Calculated properties

At the r2SCAN+rVV10 level, a Br atom (bonded to Si of the surface) of reacted HBr (split into Br (on Si) and H (on Ge)) on Si0.5Ge0.5(100)-p(2×2) (clean, asymmetric-dimer model) (adsorbed at an areal density of 0.82/nm²) (remark: one random arrangement of the alloy; other products may be lower) shows a bond length between adsorbate Br and surface Si of 2.25 Å and a height h above the top non-H atom of the adsorbate-free slab of 1.6 Å.